formula & symmetry & case & theory & remark & result & experiment \\
\hline
Mg2Pb3S3Se2 & R-3m & - & r2SCAN+SOC & - & electron effective mass m* 0.33 mₑ & - \\
C$_{4}$H$_{8}$N$_{3}$O$_{4}$P & #1 & at 4.5 GPa & LMBJ & - & hole effective mass m$_{h}$* harmonically averaged over directions 4.088 mₑ & - \\
ordered Ge$_{0.75}$Sn$_{0.25}$C & #6 & - & DFT-r2SCAN & - & formation energy 0.89 eV atom⁻¹ & - \\
TaCr$_{3}$Cu$_{2}$S$_{8}$ & #166 & - & r2SCAN+rVV10 & not the ground state & total magnetic moment per atom 0.64 μB per atom & - \\
tetragonal GeS$_{2}$ & #122 & - & WC & - & bulk modulus B 22 GPa & GeS2 (amorphous): bulk modulus = 13.5 GPa \\
Ir7Sn & Fm-3m & +1.6% uniaxial strain along [110] & DFT-r2SCAN & - & density 20.30 g/cc; nearest-neighbor distance averaged over all atoms 2.756 Å; minimum distance from Ir to its nearest neighbors 2.756 Å; largest Ir–ligand distance in the first coordination shell 2.804 Å; average Poisson strain -0.419 % & - \\
Ti2WHf3 & P4/mmm & - & DFT-r2SCAN & - & calculated bandgap energy 0.00 eV & - \\
ordered In$_{0.8}$Al$_{0.2}$P$_{0.2}$As$_{0.8}$ & #8 & +2% biaxial strain in the (001) plane, other dimensions held & DFT-PBEsol & - & elastic strain energy 8.777 meV atom⁻¹; mean in-plane normal stress in the tension-positive convention 2.553 GPa & - \\